First-principles data

| formula | case | theory | center-to-ligand Sn-H separation [Å] | R_Sn–N [Å] | smallest H–Sn–H bond angle [deg] | largest H–Sn–H bond angle [deg] | smallest ∠(H–Sn–N) [deg] | maximum H–Sn–N valence angle [deg] |
|---|---|---|---|---|---|---|---|---|
| gaseous SnH3(hmds)⁺ | doublet, cation of: (bis(trimethylsilyl)amido)trihydridotin | ωB97X-D3(BJ) | 1.686 | 2.125 | 114 | 116 | 102 | 105 |